r2SCAN+U gives TiMo(PO$_{4}$)$_{3}$ (R3c) (remark: has imaginary modes) a most imaginary phonon frequency of -323 1/cm and a highest phonon frequency ω$_{max}$ of 1277 1/cm.
DFT (r2SCAN) gives Bi$_{3}$GaO$_{6}$ (P2$_{1}$/c) (remark: has imaginary modes) a most imaginary phonon frequency of -81 1/cm, a highest phonon frequency ω$_{max}$ of 573 1/cm and a maximum ω$_{LO}$(Γ) of 562 1/cm.
r2SCAN+U predicts that Bi$_{2}$Co$_{2}$O$_{7}$ (Fd-3m) (remark: has imaginary modes) has a most imaginary phonon frequency of -56 1/cm.
DFT (r2SCAN) predicts that Rb3Lu(PO4)2 (P-3m1) (remark: has imaginary modes) has a most imaginary phonon frequency of -51 1/cm, a highest phonon frequency ω$_{max}$ of 1163 1/cm and a maximum ω$_{LO}$(Γ) of 1163 1/cm.
DFT (r2SCAN) gives Ba$_{3}$Y$_{2}$WO$_{9}$ (Immm) (remark: has imaginary modes) a most imaginary phonon frequency of -116 1/cm and a highest phonon frequency ω$_{max}$ of 832 1/cm.
r2SCAN+U predicts that TiCrF5 (C2/m) (remark: has imaginary modes) has a most imaginary phonon frequency of -51 1/cm, a highest phonon frequency ω$_{max}$ of 713 1/cm and a maximum ω$_{LO}$(Γ) of 713 1/cm.
DFT (r2SCAN) predicts that BiInF$_{4}$ (I4$_{1}$/amd) (remark: has imaginary modes) has a most imaginary phonon frequency of -139 1/cm and a highest phonon frequency ω$_{max}$ of 393 1/cm.
DFT (r2SCAN) gives YBiSn$_{2}$O$_{7}$ (Imma) (remark: has imaginary modes) a most imaginary phonon frequency of -58 1/cm and a highest phonon frequency ω$_{max}$ of 755 1/cm.